Relaxed structures from a DFT study of interstitial C near the interface of SiO2 on the polar faces of 4H-SiC (model 3)

They can include metastable forms and reference structures, such as a clean host or a free molecule. Learned potentials proposed many of the starting structures, and made any amorphous part.

A periodic cell (C92H8O62Si119), relaxed in r2SCAN:
281
Lattice="11.0972 0 0 -0.4268 11.089 0 -0.2774 0.1456 26.3739" pbc="T T T"
C 4.109 4.52 0.563
C 8.017 0.805 0.659
C 5.018 1.542 0.69
C 1.946 2.203 0.744
C 10.12 3.03 0.723
C 7.128 3.781 0.67
C 1.149 5.243 0.743
C 3.29 7.513 0.666
C 5.494 9.657 0.674
C 0.026 0.071 0.751
C 9.292 5.985 0.792
C 6.3 6.727 0.757
C 0.328 8.195 0.805
C 8.499 8.997 0.816
C 2.404 10.432 0.849
Si 3.704 2.772 1.213
Si 9.758 1.28 1.266
Si 6.727 2.044 1.3
Si 0.716 3.517 1.332
Si 8.842 4.26 1.316
Si 5.839 4.996 1.286
Si 2.861 5.754 1.272
Si 8.022 7.22 1.34
Si 5.016 7.961 1.332
Si 4.178 10.902 1.282
Si -0.111 6.477 1.368
Si 2.017 8.683 1.401
Si 10.219 9.462 1.407
Si 7.163 10.2 1.361
Si 1.613 0.564 1.62
C 3.715 2.776 3.15
C 9.719 1.289 3.194
C 6.719 2.034 3.191
C 0.739 3.512 3.225
C 8.848 4.249 3.211
C 5.849 4.992 3.182
C 2.88 5.739 3.18
C 8.01 7.229 3.227
C 5.012 7.956 3.216
C 7.157 10.176 3.235
C 4.163 10.901 3.197
C -0.103 6.471 3.252
C 2.032 8.683 3.277
C 10.167 9.44 3.284
C 1.605 0.558 3.409
Si 6.295 0.311 3.844
Si 8.431 2.521 3.831
Si 5.429 3.267 3.81
Si 2.452 4.011 3.825
Si 7.569 5.486 3.83
Si 4.58 6.225 3.832
Si 3.337 1.062 3.878
Si 0.301 1.806 3.902
Si 10.558 4.748 3.857
Si 1.604 6.954 3.873
Si 9.72 7.708 3.877
Si 6.723 8.445 3.854
Si 3.739 9.183 3.868
Si 0.757 9.901 3.949
Si 8.871 10.666 3.869
C 6.297 0.302 5.738
C 8.431 2.519 5.731
C 5.437 3.263 5.713
C 2.458 4.006 5.729
C 7.573 5.483 5.728
C 4.584 6.223 5.728
C 6.721 8.436 5.745
C 3.325 1.053 5.766
C 0.314 1.796 5.782
C 10.568 4.746 5.752
C 1.608 6.957 5.764
C 9.716 7.702 5.768
C 3.737 9.181 5.76
C 0.755 9.91 5.82
C 8.864 10.656 5.762
Si 6.719 2.029 6.347
Si 5.863 4.989 6.346
Si 1.606 0.561 6.403
Si 9.708 1.292 6.382
Si 3.738 2.78 6.366
Si 0.753 3.52 6.383
Si 8.859 4.25 6.354
Si 2.884 5.726 6.374
Si -0.099 6.471 6.388
Si 8.005 7.206 6.367
Si 5.012 7.942 6.371
Si 2.037 8.676 6.41
Si 10.138 9.422 6.412
Si 7.153 10.157 6.371
Si 4.168 10.902 6.382
C 6.719 2.021 8.23
C 3.732 2.774 8.248
C 8.869 4.25 8.236
C 5.862 4.986 8.233
C 1.603 0.558 8.296
C 9.713 1.283 8.258
C 0.759 3.516 8.272
C 2.882 5.725 8.264
C -0.093 6.477 8.278
C 8.012 7.204 8.251
C 5.009 7.935 8.259
C 2.033 8.678 8.298
C 10.142 9.422 8.302
C 7.154 10.143 8.258
C 4.161 10.895 8.263
Si 7.155 3.754 8.835
Si 10.987 0.06 8.93
Si 8.006 0.784 8.863
Si 5.002 1.538 8.872
Si 2.039 2.285 8.918
Si 10.145 3.005 8.875
Si 4.153 4.489 8.885
Si 1.179 5.24 8.911
Si 9.297 5.98 8.88
Si 6.307 6.713 8.868
Si 3.305 7.44 8.92
Si 0.327 8.198 8.944
Si 8.44 8.917 8.92
Si 5.443 9.659 8.884
Si 2.456 10.405 8.916
C 8.001 0.768 10.736
C 7.161 3.751 10.699
C 6.316 6.712 10.746
C 10.981 0.064 10.84
C 4.993 1.533 10.756
C 2.043 2.288 10.826
C 10.147 2.991 10.755
C 4.147 4.486 10.777
C 1.174 5.24 10.81
C 9.315 5.981 10.765
C 3.298 7.431 10.829
C 8.452 8.903 10.834
C 5.441 9.649 10.769
C 2.454 10.407 10.809
C 0.334 8.208 10.863
Si 6.721 2.019 11.287
Si 8.879 4.244 11.313
Si 5.875 4.981 11.305
Si 1.605 0.558 11.438
Si 9.665 1.291 11.428
Si 0.737 3.515 11.413
Si 8.022 7.157 11.437
Si 5.022 7.917 11.39
Si 7.152 10.136 11.39
Si 4.17 10.889 11.393
Si 3.76 2.777 11.467
Si 2.874 5.697 11.467
Si -0.09 6.476 11.46
Si 2.049 8.697 11.486
Si 10.147 9.435 11.513
C 6.716 1.995 13.098
C 8.906 4.253 13.136
C 5.86 4.982 13.12
C 1.606 0.587 13.32
C 0.708 3.517 13.295
C 5.028 7.88 13.263
C 7.139 10.109 13.265
C 4.191 10.881 13.278
C 9.612 1.297 13.355
C 3.793 2.778 13.449
C 2.871 5.669 13.42
C -0.064 6.484 13.378
C 8.028 7.109 13.365
C 2.081 8.721 13.419
C 10.153 9.458 13.474
Si 6.324 0.332 13.78
Si 0.24 1.792 13.843
Si 6.74 8.35 13.847
Si 3.36 1.021 13.918
Si 8.284 2.652 13.864
Si 5.648 3.299 13.893
Si 10.513 4.758 13.892
Si 7.537 5.264 13.884
Si 4.636 6.136 13.854
Si 2.389 3.91 14.04
Si 1.655 6.987 14.003
Si 9.717 7.682 14.016
Si 3.853 9.157 13.964
Si 8.778 10.657 13.999
Si 0.803 9.989 14.06
C 7.164 3.728 15.113
O 6.452 0.551 15.398
O 3.417 0.834 15.542
O 0.094 1.857 15.456
O 10.21 4.828 15.526
O 4.872 5.933 15.464
H 9.709 7.65 15.499
O 6.701 8.245 15.473
O 1.803 7.16 15.632
O 4.221 9.132 15.599
O 8.46 10.661 15.635
O 2.053 3.629 15.676
O 1.001 10.235 15.706
H 7.171 3.72 16.198
Si 1.02 2.635 16.523
Si 5.543 8.731 16.497
Si 7.113 11.083 16.458
Si 2.388 0.152 16.588
Si 10.535 4.871 17.11
Si 4.737 6.019 17.061
Si 1.908 6.713 17.172
O 1.707 1.432 17.341
O 6.294 9.936 17.284
O 7.932 1.164 17.482
O 0.008 3.411 17.517
O 0.633 5.844 17.485
O 3.204 5.81 17.466
O 5.212 7.511 17.509
O 5.555 4.84 17.779
O 2.706 10.491 17.789
O 9.379 5.484 18.07
O 1.897 7.87 18.29
Si 7.622 1.632 18.975
O 7.075 3.15 19
Si 5.771 4.082 19.188
Si 2.684 10.463 19.402
Si 9.73 6.204 19.51
O -0.393 7.518 19.547
O 4.512 3.154 19.611
O 6.543 0.652 19.704
Si 1.146 8.057 19.732
O 9.007 1.58 19.811
O 4.01 9.592 19.774
O 3.147 0.875 20.023
O 1.354 9.678 19.958
O 8.293 6.649 20.085
O 6.043 5.208 20.313
O 10.48 5.05 20.388
O 5.997 7.852 20.536
Si 3.881 2.143 20.723
Si 6.859 6.512 20.808
Si 4.835 8.889 20.973
Si 6.275 0.56 21.315
Si 9.039 1.655 21.419
O 5.041 1.534 21.678
O 2.9 2.996 21.671
Si 2.335 7.236 21.668
O 2.606 5.634 21.825
O 3.751 8.038 21.835
O 5.543 10.121 21.772
O 9.339 3.162 21.886
Si 10.351 4.413 21.867
O 10.133 0.647 22.026
O 7.6 1.17 22.009
O 7.137 6.296 22.391
O 0.668 3.992 22.498
Si 2.269 4.202 22.528
O 9.703 5.555 22.788
O 0.124 8.223 22.856
C 1.233 7.841 23.131
O 8.651 9.667 23.268
Si 8.307 5.963 23.448
Si 9.469 11.053 23.466
O 2.782 4.194 24.077
O -0.163 11.018 24.142
O 8.638 7.269 24.316
O 1.62 7.831 24.446
Si 8.024 8.731 24.424
O 8.999 0.88 24.456
O 7.892 4.834 24.507
O 6.415 8.589 24.536
O 5.343 4.352 24.585
O 7.003 2.42 24.669
O 3.865 6.47 24.677
O 3.919 9.123 24.677
O 5.949 11.083 24.654
Si 3.899 4.885 25.052
Si 7.556 1.004 25.178
Si 6.77 3.907 25.191
Si 3.1 7.806 25.182
Si 5.36 9.666 25.189
Si 0.806 0.411 25.571
O 1.339 1.992 25.697
O 8.516 9.441 25.786
O 1.741 10.585 25.799
H 4.753 1.659 25.965
H 9.878 3.2 25.999
H 0.817 5.387 26.018
H 6.034 6.888 26.035
H 9.055 6.148 26.078
H 0.062 8.356 26.083

A periodic cell (C92H8O62Si119, charge -2), relaxed in r2SCAN:
281
Lattice="11.0972 0 0 -0.4268 11.089 0 -0.2774 0.1456 26.3739" pbc="T T T"
C 4.11 4.48 0.598
C 3.283 7.466 0.582
C 0.038 0.04 0.739
C 8.033 0.775 0.657
C 5.025 1.511 0.693
C 1.954 2.17 0.742
C 10.126 3.001 0.713
C 7.12 3.745 0.674
C 1.153 5.212 0.733
C 5.506 9.634 0.668
C 9.295 5.953 0.788
C 6.311 6.695 0.755
C 0.334 8.161 0.777
C 8.508 8.968 0.815
C 2.415 10.398 0.835
Si 3.712 2.743 1.22
Si 2.867 5.73 1.25
Si 9.77 1.251 1.253
Si 6.737 2.011 1.294
Si 0.723 3.489 1.315
Si 8.838 4.229 1.298
Si 5.838 4.967 1.285
Si -0.106 6.445 1.349
Si 8.026 7.19 1.329
Si 5.008 7.927 1.283
Si 4.191 10.87 1.269
Si 2.036 8.639 1.35
Si 10.228 9.434 1.387
Si 7.172 10.173 1.352
Si 1.623 0.531 1.605
C 9.731 1.269 3.188
C 6.727 2.011 3.191
C 3.723 2.752 3.157
C 0.747 3.492 3.216
C 8.854 4.228 3.203
C 5.857 4.973 3.185
C 2.885 5.723 3.172
C -0.096 6.453 3.24
C 8.017 7.209 3.221
C 5.013 7.934 3.191
C 2.042 8.658 3.249
C 7.167 10.156 3.232
C 4.171 10.88 3.192
C 10.18 9.418 3.273
C 1.616 0.536 3.4
Si 6.303 0.291 3.837
Si 8.44 2.502 3.822
Si 5.438 3.249 3.806
Si 2.46 3.995 3.814
Si 10.565 4.73 3.844
Si 7.576 5.468 3.822
Si 4.585 6.209 3.819
Si 6.725 8.426 3.836
Si 3.745 9.161 3.848
Si 3.346 1.041 3.873
Si 0.313 1.787 3.891
Si 1.613 6.938 3.858
Si 9.728 7.69 3.865
Si 0.771 9.879 3.93
Si 8.882 10.646 3.858
C 6.306 0.292 5.735
C 8.442 2.51 5.726
C 5.447 3.254 5.711
C 2.467 3.998 5.724
C 10.576 4.738 5.743
C 7.582 5.474 5.724
C 4.592 6.215 5.721
C 6.727 8.426 5.735
C 3.745 9.171 5.748
C 3.334 1.043 5.763
C 0.326 1.786 5.775
C 1.616 6.949 5.755
C 9.725 7.693 5.76
C 0.767 9.899 5.808
C 8.875 10.646 5.755
Si 6.729 2.022 6.343
Si 8.868 4.242 6.348
Si 5.871 4.983 6.341
Si 1.617 0.552 6.396
Si 9.719 1.284 6.375
Si 3.747 2.773 6.361
Si 0.762 3.513 6.375
Si 2.893 5.72 6.367
Si -0.09 6.464 6.38
Si 8.013 7.199 6.36
Si 5.02 7.935 6.364
Si 2.047 8.669 6.402
Si 10.149 9.414 6.403
Si 7.162 10.148 6.363
Si 4.177 10.893 6.376
C 6.729 2.024 8.226
C 3.742 2.777 8.244
C 8.879 4.252 8.23
C 5.871 4.99 8.229
C 8.021 7.207 8.245
C 1.614 0.559 8.29
C 9.724 1.285 8.251
C 0.768 3.518 8.265
C 2.891 5.728 8.259
C -0.083 6.479 8.271
C 5.018 7.938 8.254
C 2.044 8.68 8.292
C 10.153 9.424 8.294
C 7.165 10.145 8.252
C 4.171 10.896 8.258
Si 7.164 3.759 8.835
Si 10.997 0.063 8.926
Si 8.016 0.788 8.859
Si 5.012 1.542 8.871
Si 2.048 2.289 8.915
Si 10.154 3.01 8.872
Si 4.162 4.495 8.885
Si 1.189 5.244 8.909
Si 9.307 5.984 8.878
Si 6.316 6.717 8.867
Si 3.315 7.443 8.92
Si 0.338 8.201 8.942
Si 8.452 8.921 8.918
Si 5.453 9.663 8.883
Si 2.467 10.408 8.915
C 8.01 0.782 10.729
C 10.156 3.005 10.75
C 7.171 3.768 10.698
C 6.326 6.726 10.743
C -0.105 0.076 10.833
C 5.003 1.547 10.754
C 2.052 2.303 10.82
C 4.157 4.501 10.775
C 1.186 5.254 10.805
C 9.325 5.993 10.76
C 3.309 7.444 10.827
C 8.465 8.917 10.829
C 5.452 9.662 10.767
C 2.467 10.42 10.807
C 0.347 8.222 10.858
Si 6.731 2.035 11.288
Si 8.89 4.26 11.321
Si 5.883 4.998 11.315
Si 1.615 0.574 11.438
Si 9.675 1.305 11.426
Si 0.746 3.532 11.417
Si 8.033 7.171 11.439
Si 5.033 7.931 11.395
Si 7.164 10.153 11.389
Si 4.184 10.905 11.4
Si 3.768 2.795 11.47
Si 2.883 5.713 11.478
Si -0.079 6.49 11.462
Si 2.061 8.712 11.494
Si 10.162 9.45 11.516
C 6.727 2.022 13.094
C 8.919 4.276 13.142
C 5.867 5.01 13.129
C 1.618 0.612 13.313
C 9.624 1.319 13.341
C 0.714 3.544 13.29
C 5.042 7.904 13.263
C 7.155 10.135 13.258
C 4.208 10.908 13.284
C 3.8 2.808 13.438
C 2.878 5.694 13.425
C -0.056 6.508 13.365
C 8.04 7.132 13.359
C 2.098 8.744 13.42
C 10.173 9.481 13.471
Si 6.346 0.361 13.791
Si 0.248 1.82 13.84
Si 6.756 8.378 13.843
Si 3.37 1.055 13.915
Si 8.295 2.677 13.87
Si 5.658 3.324 13.899
Si 10.523 4.792 13.922
Si 7.548 5.286 13.896
Si 4.642 6.164 13.878
Si 1.655 7.012 14.02
Si 9.732 7.704 14.02
Si 3.872 9.182 13.976
Si 8.798 10.681 13.996
Si 2.39 3.936 14.052
Si 0.828 10.018 14.073
C 7.173 3.749 15.117
O 6.511 0.605 15.4
O 0.081 1.89 15.443
O 3.431 0.907 15.53
O 10.233 4.897 15.537
O 4.869 5.988 15.484
H 9.718 7.677 15.498
O 6.735 8.297 15.461
O 1.75 7.192 15.63
O 4.26 9.167 15.598
O 8.495 10.695 15.624
O 2.041 3.652 15.671
O 1.049 10.287 15.704
H 7.18 3.744 16.202
Si 0.973 2.689 16.534
Si 5.591 8.785 16.506
Si 7.17 11.138 16.479
Si 2.421 0.223 16.601
Si 4.743 6.107 17.097
Si 10.511 4.961 17.169
Si 1.855 6.84 17.221
O 1.686 1.485 17.326
O 6.332 9.995 17.277
O 8.026 1.189 17.507
O -0.071 3.439 17.496
O 0.739 5.769 17.505
O 3.215 6.03 17.512
O 5.305 7.573 17.518
O 5.515 4.892 17.788
O 2.818 10.637 17.781
O 9.389 5.65 18.049
O 1.731 8.084 18.198
O 7.041 3.163 18.901
Si 7.679 1.693 18.997
O 10.407 7.805 19.045
Si 5.801 4.145 19.201
Si 2.64 10.579 19.402
Si 9.714 6.355 19.629
Si 0.774 8.327 19.575
O 6.621 0.676 19.71
O 4.531 3.251 19.666
O 3.911 9.666 19.838
O 1.21 9.925 19.782
O 9.04 1.713 19.855
O 3.16 0.99 20.045
O 8.22 6.984 20.048
O 9.539 4.774 20.308
O 6.155 5.255 20.302
O 5.766 7.829 20.642
Si 3.923 2.224 20.777
Si 6.857 6.634 20.798
O -0.088 6.313 20.908
C 0.918 7.394 21.082
Si 4.675 8.942 21.069
Si 6.331 0.584 21.319
Si 9.122 1.726 21.471
O 5.113 1.583 21.673
Si 10.324 4.591 21.728
O 3.004 3.058 21.799
O 5.525 10.163 21.783
O 10.138 0.553 21.965
O 7.658 1.19 22.026
O 3.527 8.28 21.984
O 9.59 3.094 22.103
O 0.738 4.183 22.247
O 2.911 5.722 22.185
Si 2.26 7.249 22.24
O 7.175 6.41 22.386
Si 2.297 4.288 22.581
O 9.675 5.434 22.97
O 8.747 9.578 23.26
Si 9.516 10.996 23.408
Si 8.282 5.973 23.461
O 1.988 7.516 23.927
O -0.12 10.976 24.113
O 2.635 4.185 24.216
O 8.684 7.245 24.381
Si 8.075 8.703 24.43
O 9.051 0.763 24.461
O 6.466 8.606 24.541
O 5.21 3.989 24.634
O 7.632 4.984 24.552
O 7.208 2.432 24.665
O 3.972 9.073 24.683
O 5.952 11.102 24.672
O 4.136 6.365 24.787
Si 3.178 7.677 25.014
Si 3.878 4.782 25.076
Si 7.615 0.972 25.16
Si 6.718 3.852 25.186
Si 5.387 9.659 25.174
Si 0.822 0.375 25.544
O 1.358 1.951 25.7
O 8.549 9.43 25.798
O 1.754 10.545 25.787
H 4.757 1.641 25.968
H 9.881 3.173 25.988
H 0.827 5.357 26.007
H 6.053 6.838 26.034
H 9.048 6.123 26.072
H 0.06 8.313 26.052

A periodic cell (C92H8O62Si119, charge +2), relaxed in HSE06:
281
Lattice="11.0972 0 0 -0.4268 11.089 0 -0.2774 0.1456 26.3739" pbc="T T T"
C 4.11 4.548 0.597
C 8.034 0.826 0.684
C 5.027 1.553 0.708
C 10.13 3.038 0.732
C 7.122 3.795 0.678
C 3.298 7.514 0.704
C 5.524 9.679 0.715
C 0.04 0.073 0.757
C 1.961 2.202 0.752
C 1.154 5.248 0.759
C 9.297 5.995 0.787
C 6.309 6.742 0.769
C 0.345 8.193 0.819
C 8.519 9.007 0.817
C 2.413 10.427 0.849
Si 9.777 1.291 1.293
Si 6.734 2.054 1.329
Si 3.709 2.767 1.254
Si 0.725 3.516 1.349
Si 8.85 4.268 1.327
Si 5.854 5.015 1.32
Si 2.849 5.752 1.319
Si 4.187 10.914 1.309
Si -0.108 6.477 1.39
Si 8.038 7.232 1.361
Si 5.053 7.982 1.372
Si 10.233 9.468 1.431
Si 7.196 10.217 1.393
Si 2.011 8.701 1.454
Si 1.624 0.569 1.637
C 9.734 1.291 3.205
C 6.728 2.039 3.205
C 3.725 2.782 3.167
C 0.75 3.511 3.233
C 8.854 4.252 3.214
C 5.857 4.998 3.196
C 2.887 5.744 3.199
C 8.02 7.232 3.236
C 5.021 7.961 3.233
C 4.17 10.904 3.209
C -0.097 6.473 3.262
C 2.041 8.682 3.303
C 10.18 9.441 3.296
C 7.175 10.181 3.253
C 1.617 0.556 3.421
Si 8.443 2.523 3.845
Si 5.439 3.271 3.83
Si 2.457 4.011 3.846
Si 7.58 5.489 3.845
Si 6.306 0.314 3.861
Si 3.346 1.063 3.899
Si 0.313 1.807 3.918
Si 10.565 4.747 3.87
Si 4.589 6.229 3.855
Si 1.607 6.953 3.897
Si 9.729 7.709 3.895
Si 6.737 8.45 3.873
Si 3.749 9.188 3.891
Si 8.886 10.669 3.89
Si 0.765 9.904 3.972
C 6.305 0.299 5.745
C 8.441 2.517 5.735
C 5.446 3.262 5.72
C 2.466 4.004 5.737
C 7.581 5.481 5.733
C 4.591 6.222 5.737
C 3.334 1.051 5.776
C 0.324 1.793 5.789
C 10.575 4.743 5.755
C 1.615 6.954 5.774
C 9.724 7.701 5.775
C 6.729 8.435 5.752
C 3.745 9.18 5.77
C 0.763 9.908 5.831
C 8.874 10.654 5.771
Si 1.614 0.559 6.415
Si 9.717 1.289 6.391
Si 6.728 2.026 6.354
Si 3.746 2.778 6.376
Si 0.76 3.517 6.391
Si 8.867 4.246 6.36
Si 5.871 4.987 6.355
Si 2.892 5.723 6.385
Si -0.094 6.467 6.396
Si 8.013 7.204 6.376
Si 5.021 7.94 6.382
Si 2.044 8.673 6.421
Si 10.146 9.42 6.424
Si 7.162 10.154 6.381
Si 4.177 10.9 6.393
C 6.726 2.014 8.231
C 3.739 2.768 8.25
C 8.876 4.243 8.236
C 5.868 4.981 8.234
C 1.61 0.551 8.3
C 9.721 1.276 8.26
C 0.766 3.508 8.273
C 2.888 5.719 8.266
C -0.087 6.471 8.278
C 8.018 7.199 8.251
C 5.015 7.929 8.261
C 2.039 8.67 8.301
C 10.149 9.416 8.306
C 7.162 10.136 8.261
C 4.168 10.888 8.267
Si 7.16 3.747 8.833
Si 10.993 0.053 8.934
Si 8.014 0.777 8.863
Si 5.009 1.531 8.872
Si 2.046 2.277 8.919
Si 10.151 2.997 8.873
Si 4.159 4.482 8.884
Si 1.184 5.232 8.908
Si 9.301 5.972 8.876
Si 6.313 6.706 8.867
Si 3.311 7.433 8.921
Si 0.333 8.191 8.945
Si 8.448 8.91 8.923
Si 5.45 9.652 8.885
Si 2.462 10.397 8.916
C 8.007 0.756 10.732
C 10.152 2.979 10.749
C 7.163 3.741 10.693
C 6.321 6.702 10.741
C 4.998 1.521 10.751
C 2.051 2.275 10.824
C 4.151 4.475 10.771
C 1.177 5.227 10.8
C 9.316 5.969 10.754
C 3.301 7.42 10.824
C 8.46 8.892 10.832
C 5.447 9.636 10.766
C 2.458 10.393 10.805
C -0.537 11.143 10.843
C 0.338 8.198 10.859
Si 6.725 2.007 11.274
Si 8.882 4.232 11.296
Si 5.878 4.973 11.297
Si 1.612 0.545 11.434
Si 9.669 1.281 11.424
Si 0.744 3.5 11.399
Si -0.091 6.463 11.437
Si 8.026 7.145 11.427
Si 5.026 7.904 11.38
Si 7.159 10.124 11.38
Si 4.174 10.876 11.38
Si 3.767 2.766 11.46
Si 2.876 5.684 11.45
Si 2.053 8.684 11.477
Si 10.153 9.426 11.512
C 6.719 1.979 13.084
C 8.908 4.238 13.117
C 5.858 4.974 13.115
C 1.617 0.57 13.321
C 0.716 3.497 13.28
C -0.071 6.466 13.346
C 5.03 7.862 13.255
C 7.144 10.091 13.255
C 4.191 10.86 13.261
C 9.614 1.288 13.354
C 3.803 2.767 13.439
C 2.866 5.652 13.397
C 8.031 7.09 13.353
C 2.083 8.7 13.415
C 10.161 9.447 13.481
Si 6.324 0.312 13.75
Si 0.247 1.774 13.829
Si 8.284 2.64 13.844
Si 10.52 4.737 13.849
Si 4.626 6.121 13.841
Si 6.744 8.332 13.827
Si 3.374 1.008 13.899
Si 5.655 3.286 13.874
Si 7.54 5.25 13.863
Si 3.857 9.138 13.945
Si 2.396 3.895 14.017
Si 1.64 6.96 13.953
Si 9.718 7.664 13.994
Si 8.778 10.647 13.992
Si 0.818 9.973 14.06
C 7.168 3.717 15.089
O 6.42 0.514 15.368
O 0.126 1.828 15.447
O 3.457 0.833 15.529
O 10.245 4.794 15.492
O 4.786 5.909 15.466
H 9.714 7.615 15.479
O 6.704 8.217 15.454
O 1.714 7.085 15.599
O 4.215 9.102 15.587
O 8.447 10.664 15.631
O 2.064 3.627 15.665
O 1.06 10.211 15.722
H 7.171 3.707 16.173
Si 7.082 11.067 16.423
Si 1.051 2.613 16.497
Si 5.546 8.707 16.466
Si 2.444 0.152 16.571
Si 10.512 4.804 17.065
Si 4.679 6.024 17.055
Si 1.813 6.669 17.123
O 1.746 1.42 17.331
O 6.288 9.911 17.263
O 7.831 1.181 17.438
O 0.037 3.383 17.505
O 0.533 5.845 17.545
O 3.144 5.899 17.531
O 5.211 7.495 17.491
O 5.446 4.816 17.789
O 2.769 10.531 17.829
O 9.264 5.356 17.966
O 1.697 7.925 18.185
Si 7.529 1.612 18.931
O 6.977 3.13 19.039
O 10.242 7.735 19.081
Si 5.66 4.053 19.187
Si 0.588 8.409 19.182
Si 9.476 6.251 19.297
Si 2.52 10.535 19.413
O 4.397 3.131 19.621
O 0.968 9.897 19.633
O 6.445 0.643 19.675
O 8.933 1.487 19.734
O 8.049 6.658 19.889
O 2.993 0.897 20.117
O 3.563 9.485 20.094
O 5.891 5.18 20.331
O 10.393 5.405 20.356
O 5.763 7.838 20.48
Si 6.677 6.526 20.73
Si 3.802 2.155 20.768
C 0.605 7.849 21.126
Si 4.7 8.89 21.088
Si 6.234 0.59 21.287
Si 9.011 1.677 21.325
O 9.366 3.223 21.595
O 4.982 1.53 21.679
Si 10.282 4.525 21.732
O 5.501 10.144 21.725
O 2.88 3.045 21.759
O 7.57 1.224 21.949
O 10.112 0.735 22.027
O 2.682 5.718 22.184
O 0.232 7.844 22.172
O 3.885 8.022 22.205
O 0.626 4.149 22.349
O 7.067 6.392 22.299
Si 2.205 4.199 22.631
O 9.565 5.502 22.769
Si 3.122 6.957 23.086
O 8.737 9.71 23.272
Si 8.191 6.019 23.395
Si 9.491 11.133 23.473
O 2.018 7.689 24.071
O -0.13 11.068 24.125
O 2.644 4.185 24.211
O 8.652 7.324 24.2
Si 8.063 8.783 24.418
O 9.022 0.907 24.484
O 7.677 4.99 24.492
O 3.937 6.455 24.536
O 6.452 8.661 24.532
O 5.24 4.194 24.598
O 7.104 2.476 24.663
O 5.974 11.143 24.689
O 3.983 9.166 24.765
Si 3.861 4.788 25.125
Si 7.588 1.052 25.217
Si 6.726 3.917 25.211
Si 3.091 7.942 25.303
Si 5.43 9.726 25.254
Si 0.829 0.391 25.59
O 1.406 1.95 25.728
O 8.557 9.423 25.801
O 1.736 10.509 25.812
H 4.757 1.667 25.984
H 9.89 3.197 26.008
H 0.825 5.391 26.036
H 6.054 6.906 26.047
H 9.058 6.161 26.072
H 0.074 8.36 26.097
